First-principles data

When adsorbed atomic Cl on Co/Si-terminated, (100)-oriented CoSi predosed with I to a coverage of 5.1 × 10¹⁴ atoms/cm² (slab cell with a surface area of 1.17 nm²) is calculated with rev-vdW-DF2 (remark: the layer rearranges into a higher form than its reference, and a lower one may exist; the search may have missed a lower arrangement of the layer), the shortest adsorbate-to-substrate Cl–Si bond distance is 2.12 Å. We ran r2SCAN+rVV10 on MoO2Cl2 adsorbed on bare 4H-SiC(11-20) (coverage 0.93 per nm², intact) (remark: partly dissociated, with a bond stretched by over 18%) and found that its shortest Cl(adsorbate)-Si(surface) bond length is 2.14 Å, its shortest Mo(adsorbate)-C(surface) bond length is 2.05 Å, its shortest O(adsorbate)-Si(surface) bond length is 1.69 Å, its largest Mo-Cl bond length change upon adsorption is 0.434 Å and its largest Mo-O bond length change upon adsorption is 0.186 Å.